TaNbO5 [P21/m], (010) surface, 5.7 Å film; r²SCAN; ionization potential (IP) 6.43 eV